Simulation summary

r²SCAN+rVV10 predicts that a (103) slab of HgLi2Tl (space group #123) has a γ_surf of 0.7 J/m2.
HSE06 hybrid DFT predicts that Au4Mo5O17 (space group #2) has a computed bandgap energy of 2.8 eV.
r2SCAN meta-GGA predicts that Cu2PbSTe2 (space group #44) has a computed bandgap energy of 0.0 eV.
r2SCAN meta-GGA predicts that Cu2In2S3Se (space group #5) has a λ (r2SCAN, 0.1 holes/atom) of 0.18, an Allen–Dynes log-average phonon frequency (0.1 holes/atom, r2SCAN) of 12.3 meV, a Tc (anisotropic, r2SCAN, 0.1 holes/atom) of 0.0 K and a superconducting Tc at 0.1 holes/atom (r2SCAN) of 0.0 K.
r²SCAN+rVV10 gives CdIn2Se4 (cadmium indium selenide) (space group #111) a K0 of 37 GPa.
DFT (PBEsol) gives Cu2Ge2Y (space group #139) a frequency of the lowest Γ-point optical mode of 64 cm^-1, an ω_max(Γ) without LO-TO splitting of 269 cm^-1 and a frequency ω for in-phase motion of yttrium and its periodic copies of 122.7 cm^-1.
r²SCANh predicts that BLaO5Si (space group #144) has a computed direct gap Eg^dir of 6.67 eV, a computed E_gap with SO coupling of 6.65 eV, a crystallographic density Dx of 4.66 g cm⁻³ and a signed distance to the hull of all other phases (positive above) of -28 meV atom⁻¹.
r²SCAN+rVV10 gives Au2BaSe4Si (space group #23) (remark: without LO-TO splitting) a highest phonon wavenumber at q = 0 (without LO–TO splitting) of 414 cm^-1.
r2SCAN meta-GGA gives ilmenite magnesium metastannate a κph,a (300 K, r2SCAN BTE) of 14.08 W/m-K, a b-axis lattice thermal conductivity at 300 K from the Boltzmann transport equation with r2SCAN of 14.08 W/m-K, a r2SCAN BTE lattice thermal conductivity along c at 300 K of 13.12 W/m-K, a r2SCAN BTE mean free path Λ50 at 50% thermal conductivity accumulation at 300 K of 94.1 nm, a Tr(κL)/3 of the isotopically pure material at 300 K (BTE, r2SCAN functional) of 14.09 W/m-K and a 4ph scattering rate Γ_4ph normalised by the total rate for heat-carrying modes at 300 K (BTE with r2SCAN force constants) of 3.4 %. Experimentally, MgSnO3 (phase not stated) has a thermal conductivity of 0.0761 W/(cm K) (317.3 K, bulk density 5.18 g/cm3, water absorption 0.26%) and a thermal conductivity of 0.0808 W/(cm K) (321.7 K, bulk density 5.18 g/cm3, water absorption 0.26%).
AMSET without the carriers' screening of phonons (r²SCAN's bands fitted to HSE06's, with spin-orbit coupling) predicts that NbNi2Sn2Y (space group #160) has a polar optical phonon (POP) fraction of intrinsic hole scattering at 600 K of 82 %, a thermoelectric power factor (PF) anisotropy ratio, best/worst axis, with hole doping optimized for the best axis (AMSET, T = 600 K) of 5.2, a p-type PF_max (AMSET, best axis, 600 K) of 69.9 μW/(cm K²), a σ (p = 10¹⁹ cm⁻³, 600 K, AMSET) of 39 S/cm and a hole mobility at p = 10¹⁹ cm⁻³ and 600 K (AMSET) of 24 cm2/V·s.
perturbation theory (r²SCAN) predicts that Ga2MgN4Sn (space group #121) has an ε_inf specified in the AMSET settings of 5.7.
Boltzmann equation in r²SCAN gives Ge2O6Ti (space group #15) a fractional contribution of intermode tunnelling to κph at T = 300 K from the phonon Boltzmann equation in r2SCAN of 13.75 %, a ratio of maximum to minimum directional lattice thermal conductivity at 300 K from the Boltzmann transport equation with the r2SCAN functional of 1.96, a lattice thermal conductivity along the least conductive direction at 300 K (BTE, r2SCAN) of 2.48 W/m-K, an average relative linewidth ⟨Γ/ω⟩ at 300 K from the r2SCAN phonon Boltzmann equation of 2.74 % and an orientationally averaged κ_lat at 300 K from r2SCAN of 3.36 W/m-K.
r2SCAN meta-GGA gives the (111) surface of Mg2PtSi2 (space group C2/m) a γ_surf of 1.1 J/m2.
r2SCAN meta-GGA predicts that B2LaNi2 (space group #139) (spin-orbit: if heavy) has a minimum eigenvalue of the electron-phonon resistivity tensor ρe-ph at 300 K of 20.06 μΩ cm, a ratio of the largest to the smallest principal resistivity of 1.27, a ρph(77 K) from Ziman's formula (r2SCAN, with any SOC correction) of 3.02 μΩ cm, a r2SCAN phonon-limited temperature coefficient of resistivity α at 300 K with any correction for spin-orbit coupling of 0.396 % per K, a Drude relaxation time at 300 K (r2SCAN, with any spin-orbit correction) of 9.0 fs and a plasma frequency (r2SCAN, with any SOC correction) of 5.02 eV.
r2SCAN meta-GGA predicts that the (001) surface of Ba2LaO3 (space group Immm) has a γ_surf of 0.5 J/m2.
r2SCAN meta-GGA gives CaO4Ti2 (space group #63) a crystallographic density Dx of 4.44 g cm⁻³, a signed distance to the hull of all other phases (positive above) of 32 meV atom⁻¹, a cohesion energy of 6.49 eV per atom and an electronic density of states at the Fermi level N(EF) of 0.39 per eV per atom.
r2SCAN meta-GGA gives SrPd4P2 (space group P42/mnm) a shear modulus G of 43 GPa and a modulus of elasticity in tension of 115 GPa.
r²SCAN, from the optical spectrum gives CoScSi2Zr (space group #12) a plasma frequency ωp of the free electrons of 2.51 eV.
r2SCAN meta-GGA gives LiTaNb2 (space group Cmmm) a shear modulus G of 31 GPa and a modulus of elasticity in tension of 83 GPa.
r2SCAN meta-GGA predicts that the (102) surface of SrAu3Ga4 (space group P4/mmm) has a WF of 3.9 eV.
r2SCAN meta-GGA gives Ta5W4 (space group #139) a volume of 17 Å³ per atom.
r²SCAN+rVV10 gives As3Sb4 (space group #166) a shear modulus G of 29 GPa and a modulus of elasticity in tension of 70 GPa.
r2SCAN meta-GGA predicts that the (110) surface of KSc2F7 (space group Cmmm) has a valence band maximum below the vacuum level of 9.0 eV.
r2SCAN meta-GGA predicts that Cu2SiSe3 (space group Cc) has a ΔHf of -0.4 eV per atom.